LAK predicts that an N vacancy in a stack of amorphous HfO2 sandwiched between TiN(111) electrodes, with an excess of 5.2 O per nm² (electrode side of interface 1, 3.6 Å from the interface, 6 Ti neighbours, 8.6×10¹³ /cm²) (remark: one site in one model; the oxide holds a little charge at the Fermi level; only its sign was checked against measurements) has a ΔΦe, positive for increasing effective work function of -0.01 eV.
rev-vdW-DF2 predicts that orthorhombic Nb2P (space group Pmma, no. 51) has a shortest Nb-Nb interatomic distance of 2.821 Å and a minimum Nb-P distance of 2.459 Å.
BEEF-vdW on rev-vdW-DF2 geometries predicts that an ordered monolayer of the carboxylic acid C13H26O2 (R-COOH → RCOO* + ½ H2, R = dodecyl) on clean Cu(100) (3.94 × 10¹⁴ molecules/cm², 1 per cell) (remark: this kind of calculation missed its lab check; such changes were mostly too negative) has a work function shift ΔΦ on coating of -0.73 eV.
harmonic transition-state theory on rev-vdW-DF2 gives CH2C(CH)N* → CHC(CH)N* + H* on the Si-terminated CoSi2(111) surface (remark: this method missed its lab check on barriers) a log10 of the forward rate constant in s⁻¹ at 200 °C of 3.7, a log10 of the forward rate constant in s⁻¹ at 300 °C of 5.4, a log10 of the forward rate constant in s⁻¹ at 400 °C of 6.6 and a log10 of the backward rate constant in site⁻¹ s⁻¹ at 300 °C and unit coverages of 9.0.